Calculated properties

Crystal, Symmetry, Case, Theory, Remark, Result, measured
IrCu4Al2, "R-3m, rhombohedral", -, HSEsol, -, calculated band gap 0.00 eV, -
Hg3Se2Te, "P31m, trigonal", -, N12, -, atomic volume 31.5 Å3/atom, -
TaN, "P-62m, hexagonal", +2% axial strain in the [1-100] direction, r2SCAN, -, unit-cell parameter a 5.279 Å; lattice parameter c 2.905 Å; ρ_calc 14.04 g/cc; mean NN distance 2.088 Å; shortest Ta nearest-neighbour distance 2.040 Å; longest Ta–neighbour distance in the first coordination sphere 2.181 Å, "unstrained TaN (hexagonal, P-62m): density = 14.36 g/cm³ (theoretical (X-ray) density); unstrained TaN (ε, hexagonal, P-62m): a = 5.191, c = 2.906 Å"
Y2FeAu, "P4/mmm, tetragonal", -0.75% biaxial strain parallel to (001), HSE06, doubtful, net spin moment 0.52 μB per atom, -
Zr2GeSb3, "P-4m2, tetragonal", -, PET-MAD-S 1.6 (machine-learned potential), -, elastic tensor component C44 51.35 GPa; Hill-averaged Poisson ratio 0.241; aggregate compressional wave velocity VP 4.549 km/s; S-wave velocity of the polycrystalline material 2.658 km/s; Debye temperature derived from elastic moduli 309.6 K, -
CdZr3Se, "Cmcm, orthorhombic", -, PBEsol, -, average DOS within approximately ±0.2 eV of the Fermi level 0.817 states/eV per atom; G_VRH 34.57 GPa; VRH Young's modulus 93.72 GPa; Hill-averaged Poisson ratio 0.355; aggregate compressional wave velocity VP 4.640 km/s; S-wave velocity of the polycrystalline material 2.198 km/s, -
Ba4Au2BiP, "Pmmm, orthorhombic", -, PBEsol, -, G_VRH 21.51 GPa; VRH Young's modulus 54.54 GPa; elastic tensor component C11 66.06 GPa; elastic tensor component C12 27.43 GPa; elastic tensor component C13 22.85 GPa; elastic tensor component C33 73.92 GPa, -
CdRhF6, "R-3, rhombohedral", -, PBEsol, -, ΔHf -1.74 eV per atom, -